First-principles data

r2SCAN+U predicts that ZnVBrCl3 (No. 26) has a magnetic moment per atom of 0.00 μB/atom. DFT (PBE) gives TiB4 (No. 63) a magnetic moment per atom of 0.00 μB/atom.